Simulation summary

| Formula | Space group | Case | Theory | Remark | Total reaction energy per atom removed [eV] |
|---|---|---|---|---|---|
| bulk GaF3 | R-3c | etch reaction GaF3(s) + Hacnac(g) → GaF2(acnac)(g) + HF(g) (acnac = 4-iminopent-2-en-2-olate) | ωB97M-V//r2SCAN+rVV10 | only r2SCAN+rVV10 has a lab check's verdict | 1.59 |